Calculated properties

| Crystal | System | Method | d_I-Al [Å] |
|---|---|---|---|
| gaseous aluminium triiodide (AlI3) | I atom (bonded to Al; one of 3 alike), free gas-phase molecule | r2SCAN+rVV10 | 2.45 |